Computed values

Q: What does PET-OMat corrected by r2SCAN, by classical dynamics give for AlNdO3 (space group No. 167) (element: O, temperature: 1200, vacancies: 1)?
A: The log₁₀ D*(O) (value or upper bound, 1200 K, 1% O vacancies, MD with a DFT-corrected MLIP) is -7.47 cm²/s, the base-10 logarithm of the oxygen ion conductivity (or its upper limit) at 1200 K with 1% vacancies on the oxygen sublattice from molecular dynamics using a DFT-corrected interatomic potential is -1.78 S/cm and the activation energy for O diffusion with 1% O vacancies from MD with a DFT-corrected potential is 0.77 eV.